Simulation summary

rev-vdW-DF2 predicts that CH3N(CH2)CH3/Mo(110) (remark: this method missed its lab check) has a reaction energy to form it from the gases CH4, NH3 and H2 of 1.41 eV.